DFT results

Neutral antisite Zn on the Au sublattice (site 2 of 3) in Ba$_2$Au$_4$ZnGe$_3$ [P-4m2, No. 115] (30-atom supercell, referenced to the pure elements) was studied in DFT-PBEsol, where its defect formation energy equals 0.21 eV. Within DFT (r2SCAN), a Cr-for-Al substitution in delafossite CuAlO$_2$ [R-3m, No. 166] (1 out of 16) is found to have a net spin moment of the cell of 3 μB and a largest spin moment on one atom of 2.562 μB. Co$_2$Pt$_3$Ni [P1, No. 1] was studied in SevenNet-l3i5 (machine-learned potential), where its volume equals 13.5 Å³/atom. The (11-20) surface of Ga$_5$N$_2$PAs$_2$ [R3m, No. 160] (t$_{film}$ = 3.6 Å) was studied in DFT (r2SCAN), where its electron affinity equals 3.40 eV. Within SCAN+rVV10, Cu3SbTe4 [Pmn21] is found to have a density of states within about 0.4 eV of the Fermi level of 0.392 states/eV per atom. Within hybrid DFT (HSE06), the (001) surface of Na$_2$AgCl$_3$ [Immm, No. 71] (t$_{film}$ = 11.7 Å) is found to have a mean distance to the nearest neighbour of 2.729 Å, a distance between the film's outermost nuclei of 9.977 Å and a shortest distance between two atoms of 2.673 Å. Within DFT (r2SCAN), TaNb$_2$Co$_9$ [R-3m, No. 166] is found to have a theoretical band gap of 0.00 eV. The (010) surface of InAl$_2$Sb$_3$ [Cc, No. 9] (t$_{film}$ = 6.7 Å) was studied in HLE17, where its theoretical band gap equals 0.86 eV. LiAgMoO$_4$ [I-4, No. 82] was studied in hybrid DFT (HSE06), where its theoretical smallest direct gap equals 4.829 eV. Within DFT-PBEsol, the (11-20) surface of BaPdZnAl [R3m, No. 160] (t$_{film}$ = 6.5 Å) is found to have a work function of 2.48 eV. La$_2$AgCu$_4$Ge$_3$ [P-4m2, No. 115] was studied in hybrid DFT (HSE06), where its density of states within about 0.4 eV of the Fermi level equals 0.326 states/eV per atom. Within DFT-PBEsol, Hg$_2$Zn$_3$Te$_5$ [R3m, No. 160] (remark: doubtful: the gap is so narrow that the bands may be crossed or inverted) is found to have a theoretical smallest direct gap of 0.117 eV. Ga$_8$Al$_2$N$_4$As$_3$P$_3$ [Pm, No. 6] was studied in SevenNet-l3i5 (machine-learned potential), where its energy of formation equals -0.23 eV/atom. Within rMS-RPBEl, the (001) surface of CrFe2Pd8 [C2/m] (11.6 Å film) (remark: not the ground state) is found to have a net moment of 1.09 μB/atom. Within hybrid DFT (HSE06), BeP2 [C2/c] is found to have an energy of formation of -0.41 eV/atom. Within DFT-PBEsol, Cs$_2$TeCl$_4$Br$_2$ [I4/mmm, No. 139] (remark: without LO-TO splitting) is found to have a top optical phonon of 263 cm-1.